DFT results

We ran DFT-PBE on the (010) surface of diaspore (HAlO2) in Pnma (4.3 Å film) (remark: doubtful: it includes the strain energy of another functional's geometry) and found that its surface energy is 1.43 J/m2. Measurements on HAlO2 (boehmite, Cmcm) find a mean surface energy of 0.5 J/m². We ran PBE+D3(BJ) on the (1 0 1) face of bismuth oxysulfide (Bi₂O₂S) in I4/mmm (3.6 Å thick layer) (remark: doubtful: it includes the strain energy of another functional's geometry) and found that its surface energy is 0.56 J/m2. We ran PET-OMAD-S (machine-learned potential) on the (112̄0) face of LaAlH₆ in R3̄m (16.1 Å thick layer) and found that its surface energy is 0.24 J/m2. When the (100) surface of ZrPtGe2 in Pmn21 (4.1 Å film) is calculated with DFT (LDA) (remark: doubtful: it includes the strain energy of another functional's geometry), the surface energy is 1.49 J/m2. We ran PET-OMat-S (machine-learned potential) on the (112̄0) face of RhCo in P6̄m2 (5.2 Å thick layer) and found that its surface energy is 2.39 J/m2. We ran vdW-DF-cx on the (1 0 0) face of Mg₂Cu₂SnSb in Pmn2₁ (6.5 Å thick layer) (remark: doubtful: it includes the strain energy of another functional's geometry) and found that its surface energy is 1.15 J/m2. We ran DFT-r2SCAN on the (0 1 0) face of Ga₃PAs₂ in Imm2 (17.8 Å thick layer) and found that its surface energy is 0.72 J/m2. When the (1 0 0) face of In₅P₄As in I4̄m2 (8.5 Å thick layer) is calculated with MACE-MPA-0+D3(BJ) (machine-learned potential), the surface energy is 0.74 J/m2. We ran WC on the (0 0 1) face of rock-salt zirconium carbide in Fm3̄m (14.1 Å thick layer) (remark: doubtful: it includes the strain energy of another functional's geometry) and found that its surface energy is 1.83 J/m2. In experiments on ZrC (Fm-3m), the mean surface energy is 0.9 J/m². We ran PET-MAD-S 1.6 (machine-learned potential) on the (1 1 0) face of zinc-blende gallium bismuthide (4.6 Å thick layer) and found that its surface energy is 0.34 J/m2. We ran EAM (force field) on the (1 1 0) face of tetrataenite (NiFe) (10.5 Å thick layer) and found that its surface energy is 1.70 J/m2. When the (0 1 0) face of GeSnO₄ in Cmmm (13.1 Å thick layer) is calculated with DFT-PBEsol, the surface energy is 1.11 J/m2. We ran PW91 on the (0 0 1) face of cubic zirconium nitride (4.6 Å thick layer) (remark: doubtful: it includes the strain energy of another functional's geometry) and found that its surface energy is 1.37 J/m2. We ran DFT-PBEsol on the (112̄0) face of SnGe₂SeTe₂ in P3m1 (4.2 Å thick layer) and found that its surface energy is 0.29 J/m2. When the (1 0 0) face of WGeSi in Ibam (4.0 Å thick layer) is calculated with MACE-MPA-0 (machine-learned potential), the surface energy is 1.60 J/m2. We ran DFT-PBEsol on the (0 0 1) face of RuPt₄ in Immm (13.8 Å thick layer) and found that its surface energy is 2.12 J/m2. When the (0 0 1) face of A-lanthanum oxide (6.0 Å thick layer) is calculated with vdW-DF-cx (remark: doubtful: it includes the strain energy of another functional's geometry), the surface energy is 1.01 J/m2. We ran DFT-r2SCAN on the (112̄0) face of In₂AlSb₃ in P3m1 (4.5 Å thick layer) and found that its surface energy is 0.41 J/m2. We ran PBEsol+D3 on the (112̄0) face of Al₂NP in P3m1 (7.0 Å thick layer) (remark: doubtful: it includes the strain energy of another functional's geometry) and found that its surface energy is 0.74 J/m2. We ran DFT-r2SCAN on the (1 1 0) face of Fe₂CoNi in P4/mmm (4.1 Å thick layer) (remark: doubtful: it includes the strain energy of another functional's geometry) and found that its surface energy is 2.07 J/m2. We ran MEAM (force field) on the (0 0 1) face of PtNi₂ in Immm (15.5 Å thick layer) and found that its surface energy is 1.71 J/m2. When the (010) surface of MgZnO2 in Cmmm (11.8 Å film) is calculated with PET-OMat-S (machine-learned potential), the surface energy is 2.93 J/m2. When the (0 1 0) face of TaTiO₄ in Cmmm (6.8 Å thick layer) is calculated with MACE-MPA-0 (machine-learned potential), the surface energy is 0.43 J/m2. When the (0 0 1) face of cassiterite (tin dioxide) (6.4 Å thick layer) is calculated with PET-OMat-S (machine-learned potential), the surface energy is 1.64 J/m2.